DFT results

NiRu2Co [P-6m2] by GGA-PBE -> net magnetic moment μ 0.2 μB per atom
tetragonal Nb4N3, -0.75% biaxial strain in the (110) plane by GGA-PBE -> strain along the (110) plane normal 0.583 %
Hf3GeO8 [Cmmm], at 3 GPa by GGA-PBEsol -> average volume per atom 10 Å³/atom
SrCdOTe [Cmcm] by GGA-PBE -> average volume per atom 25 Å³/atom
Ag3AsS3 [R3c], -3.6% biaxial strain in the (0001) plane, other dimensions held by TPSS (remark: doubtful) -> conduction-band effective mass 0.47 m₀
ordered AlP0.75Sb0.25 [R3m], +2% uniaxial strain along [0001], other dimensions held by GFN1-xTB (tight binding) -> strain energy 3.663 meV atom⁻¹, applied uniaxial stress (σ > 0 for tension) 2.596 GPa
Li2AuCl3 [Cmcm] by GGA-PBEsol -> calculated Eg (direct) 1.883 eV
ZrN [P6_3/mmc], -1.5% biaxial strain in the (11-20) plane, other dimensions held by GGA-PBEsol -> density of electronic states g(E) within roughly 0.2 eV on either side of the Fermi level 0.248 states/eV per atom, strain energy 11.50 meV atom⁻¹, mean biaxial stress (tension positive) -10.54 GPa
ordered AlP0.5As0.5 [R3m], -2.4% biaxial strain in the (11-20) plane by PBE+D4 -> average volume per atom 21 Å³/atom
CoCuAl [Pm], at 2.5 GPa by GGA-PBE -> average volume per atom 12 Å³/atom
Bi3Zn6As [R-3m] by GGA-PBEsol -> density of electronic states g(E) within roughly 0.2 eV on either side of the Fermi level 0.385 states/eV per atom
TiSi5N8 [I-4] by PET-MAD-S 1.6 (machine-learned potential) -> isotropic shear modulus μ (Hill approximation) 108.3 GPa, E_Hill 282.0 GPa, stiffness matrix element C11 325.4 GPa, stiffness matrix element C12 225.5 GPa, stiffness matrix element C13 188.5 GPa, stiffness matrix element C33 296.2 GPa
MoNbN2 [P-6m2] by PW91 -> ΔHf -0.9 eV atom⁻¹
Sn2GeMgO4, sheet, -0.8% uniaxial strain along a shortest lattice vector by r²SCAN+rVV10 -> directionally averaged hole effective mass (harmonic mean) 4.902 m₀, strain energy 0.211 meV atom⁻¹, uniaxial stress (tension positive) -0.240 N/m
SnSi6C7 [R3m], -1% biaxial strain in the (0001) plane by GFN1-xTB (tight binding) -> conduction-band effective mass 0.82 m₀
InSbSeTe2, 2D sheet by GGA-PBEsol -> lowest q = 0 optical phonon frequency ν_opt (minus sign if imaginary) 22.64 cm⁻¹
BN [P-6m2], +1.5% shear strain between [1-100] and [0001] by rev-vdW-DF2 -> mean distance to the closest neighbouring atom 1.450 angstrom, distance from boron to the closest atom in its first coordination shell 1.450 angstrom, longest B bond length in the first coordination shell 1.450 angstrom
AgLi3 [Fm-3m] by SevenNet-l3i5 (machine-learned potential) -> ΔHf -0.2 eV atom⁻¹
ordered Sn0.5Si0.5O2 [C2] by GGA-PBE (remark: doubtful) -> directionally averaged hole effective mass (harmonic mean) 5.990 m₀
wurtzite-derived ZnSiN2, +1% biaxial strain in the (010) plane by GGA-PBE -> average volume per atom 11 Å³/atom
VReS4, sheet, +2% biaxial strain in its plane by BLYP -> electron affinity 4.6 eV
MoTiSr2O6 [I4/m] by GGA-PBE (remark: doubtful) -> net magnetic moment μ 0.0 μB per atom
TaCrS4 [P-6m2] by optB88-vdW -> ΔHf -1.1 eV atom⁻¹
4H-ZnS [P6_3mc] by LAK -> calculated band gap 3.3 eV [experiment: band gap 3.85 eV (4H)]